formula & symmetry & method & remark & result & observed \\
\hline
Cs$_4$NaGdO$_4$ & P2$_1$2$_1$2, No. 18 & DFT (r2SCAN) & - & calculated density 5.11 g cm⁻³; formation energy with respect to competing phases 39 meV per atom; E$_{coh}$ per atom 3.73 eV atom⁻¹ & - \\
ScNiSi & Pnma & DFT (r2SCAN) & - & calculated density 4.95 g cm⁻³; formation energy with respect to competing phases -45 meV per atom; E$_{coh}$ per atom 5.36 eV atom⁻¹; DOS at the Fermi level 0.43 per eV per atom & - \\
MoSe$_2$ with 10^20.7 tantalum dopant atoms per cubic centimetre, synthesized at 1100 °C with the anion share set to 0.55 & - & VASP (PBEsol with hybrid band edges) & an upper limit & log₁₀(compensating charge density/cm⁻³) 12 & - \\
PtB & P-3m1 & DFT (PBE) & - & calculated density 13.32 g cm⁻³; formation energy with respect to competing phases 181 meV per atom; E$_{coh}$ per atom 5.90 eV atom⁻¹; DOS at the Fermi level 0.29 per eV per atom & PtB (hexagonal, P63/mmc): density 17.25 g/cm³ (theoretical density) \\
BaSc$_3$N & Pm$\bar{3}$m, No. 221 & DFT (r2SCAN) & - & cell volume per atom 21.2 Å³/atom & - \\
ordered SrBr$_{1.5}$Cl$_{0.5}$ & Pn$\bar{3}$m, No. 224 & hybrid DFT (HSE06) & - & theoretical band gap 5.62 eV & - \\
Cs2Cl & R-3m & vdW-DF-cx & - & calculated density 2.69 g cm⁻³; DOS at the Fermi level 0.40 per eV per atom & - \\
CsRbBa$_2$F$_6$ & P2$_1$/m, No. 11 & DFT (r2SCAN) & - & formation energy per atom -3.59 eV atom⁻¹ & - \\
V$_2$MoO$_8$ & Cm, No. 8 & DFT (r2SCAN) & - & net magnetization 0.00 μ_B/atom & - \\
Mo$_2$As$_3$ & C2/m, No. 12 & DFT (r2SCAN) & - & formation energy per atom -0.30 eV atom⁻¹ & - \\
Si: silicon with 2 B added and 3 Si removed, in charge state −1, structure a55734 & - & our DFT code (PBEsol) & - & ΔE vs. initial structure 0.02 eV & - \\
Na$_2$Ba$_2$Ta$_3$O$_{10}$ & I4/mmm, No. 139 & DFT (r2SCAN) & - & theoretical band gap 0.00 eV & - \\
ZrRhSi(101) & Pnma, No. 62 & PET-MAD, on a structure that it relaxed and DFT didn't & - & hydrogen adatom adsorption energy E$_{ad}$ predicted by an ML potential on its own relaxed structure -1.01 eV; ΔE$_{ads}$ of CO (ML potential for both geometry optimisation and energy) -2.37 eV; hydrogen adsorption energy minus CO adsorption energy, relaxed and evaluated with a machine-learning interatomic potential 1.36 eV & - \\
WON & P2$_1$/c, No. 14 & DFT (r2SCAN) & - & modulus of rigidity (G) 120 GPa; elastic modulus 310 GPa & - \\
ordered AgBr$_{0.5}$Cl$_{0.5}$ & R$\bar{3}$m, No. 166 & r²SCAN+rVV10 & - & net magnetization 0.00 μ_B/atom & - \\
La$_2$Tl & I4/mmm, No. 139 & DFT (PBE) & - & calculated density 8.41 g cm⁻³; formation energy with respect to competing phases 54 meV per atom; E$_{coh}$ per atom 3.75 eV atom⁻¹; DOS at the Fermi level 1.58 per eV per atom & - \\
As$_2$O$_3$ & Cc, No. 9 & DFT (r2SCAN) & - & ε$_∞$ (r2SCAN) 3.49 & - \\
SiC: 4H-SiC with 1 C, 2 N and 1 P added, and 3 Si removed, structure 068dc5 & - & DFT (r2SCAN) & - & ΔE vs. initial structure -14.19 eV & - \\
AgCdSb$_2$O$_7$ & P$\bar{4}$m2, No. 115 & DFT (r2SCAN) & - & calculated density 7.04 g cm⁻³; formation energy with respect to competing phases 9 meV per atom; E$_{coh}$ per atom 3.92 eV atom⁻¹ & - \\
SnSe with 10^20.4 sodium dopant atoms per cubic centimetre, synthesized at 500 °C with the anion share set to 1 & - & VASP (PBEsol with hybrid band edges) & in holes, at the solubility limit & base-10 logarithm of the doping limit per cm³ 20.05 & - \\
Li$_2$CaSiO$_4$ & I$\bar{4}$2m, No. 121 & DFT (r2SCAN) & - & calculated density 2.97 g cm⁻³; formation energy with respect to competing phases -19 meV per atom; E$_{coh}$ per atom 5.57 eV atom⁻¹ & - \\
BaLa$_2$MgO$_5$ & I4/mcm, No. 140 & DFT (r2SCAN) & - & net magnetization 0.00 μ_B/atom & - \\
Lu$_2$ScGa$_5$O$_{12}$ & I4$_1$/acd, No. 142 & DFT (r2SCAN) & - & net magnetization 0.00 μ_B/atom & - \\
Hf$_2$SiAs$_3$ & P$\bar{4}$m2, No. 115 & DFT (PBEsol) & - & net magnetization 0.00 μ_B/atom & - \\